First-principles data

Compound, Space group, System, Method, Remark, Calculated lowest direct bandgap [eV], experiment
HfO₆Pb₂Sn, "I4/m, No. 87", at 8 gigapascals, GLLB-SC, -, 4.363, -
magnesium oxide (MgO), "P4₂/mnm, No. 136", constrained to the ZnO lattice, DFT (LDA), -, 3.586, "unstrained MgO (magnesia, Fm-3m): band gap = 7.8 eV"
AgCl₂Cu, "R3m, No. 160", at 1.5 gigapascals, DFT-PBE, -, 0.355, -
CoGaNa₂O₄, "P-3m1, No. 164", -, DFT (LDA), -, 1.042, -
scandium aluminate (ScAlO₃), "R32, No. 155", at 8 gigapascals, GLLB-SC, -, 7.913, -
hexagonal diamond Si, P63/mmc, -, hybrid DFT (HSE06), -, 1.801, Si (Fd-3m): smallest direct gap = 3.4 eV (300 K)
InN₄ScY₂, "R3m, No. 160", -, LDA (VWN), -, 1.411, -
HfS₈Sn₂Ti, "C2/m, No. 12", +4.5% [100]/[010] shear strain, DFT-PBE, doubtful: the gap is so narrow that the bands may be crossed or inverted, 0.099, -